{"compound": "Al1 Cl6 I1", "space_group": "P2₁", "system": "O(Cl), site 2a at 0.19 0.81 0.95", "method": "DD-RSH-CAM", "(0/1+) level relative to the valence band maximum [eV]": 1.72, "(0/1+) level's depth below the conduction band minimum [eV]": 3.30, "(1−/0) level relative to the valence band maximum [eV]": 2.63, "(1−/0) level's depth below the conduction band minimum [eV]": 2.38}
{"compound": "Cd1 Cl3 Rb1", "space_group": "Pnma", "system": "Li(Cd)", "method": "DD-RSH-CAM", "remark": "further charges may be stable", "(1−/1+) level relative to the valence band maximum [eV]": 2.15, "(1−/1+) level's depth below the conduction band minimum [eV]": 4.90}